DFT results

We ran optB86b-vdW on r²SCAN geometries on a Pt interstitial defect (Pt_i) in niobium(IV) carbide (NbC) [No. 225] (remark: not checked against measurements; it pushes an atom of C off its site) and found that its Pt defect formation energy (reference: elemental bulk Pt) is 7.23 eV.
When Ti-site Rh (Rh_Ti) in pentatitanium trisilicide (Ti5Si3) [No. 193] (most favorable crystallographically distinct site) is calculated with DFT-r2SCAN (remark: not checked against measurements), the solution energy of Rh relative to bulk Rh and bulk Ti is 0.01 eV.
We ran PBEsol on r²SCAN geometries on Ti-site Cd (Cd_Ti) in dititanium nitride (Ti2N) [No. 136] (element-rich limits at μ_i = μ_i(pure element) or where a vacancy formation energy reaches zero, other compounds neglected) (remark: not checked against measurements) and found that its dissolution energy of Cd from bulk Cd (Ti-rich) is 4.16 eV and its dissolution energy of Cd from bulk Cd (N-rich) is 1.95 eV.
We ran PBEsol on r²SCAN geometries on C-site Sb (Sb_C) in tungsten hemicarbide (W2C) [No. 162] (most favorable crystallographically distinct site) (remark: not checked against measurements) and found that its Sb impurity formation energy, referenced to bulk Sb and diamond is 7.47 eV.
We ran PBEsol on r²SCAN geometries on Na on Si's site in ZrSi2 [Cmcm] (the lowest of the inequivalent sites, rich limits set by the pure elements or spontaneous vacancies, ignoring other compounds) (remark: not checked against measurements) and found that its dissolution energy of Na from bulk Na (Zr-rich) is 0.95 eV and its dissolution energy of Na from bulk Na (Si-rich) is 2.09 eV.
We ran DFT-r2SCAN on a Fe interstitial defect (Fe_i) in tantalum(III) nitride (TaN) [No. 189] (remark: not checked against measurements; may not be converged with the cell's size) and found that its Fe defect formation energy (reference: elemental bulk Fe) is 6.72 eV.
When C-site Pd (Pd_C) in AlCTa2 [No. 194] is calculated with PBEsol on r²SCAN geometries (remark: not checked against measurements), the Pd impurity formation energy, referenced to bulk Pd and diamond is 7.05 eV.
When interstitial In in RuSi [Pm-3m] is calculated with RPBE on r²SCAN geometries (remark: not checked against measurements; it pushes an atom of Si off its site), the In defect formation energy (reference: elemental bulk In) is 7.62 eV.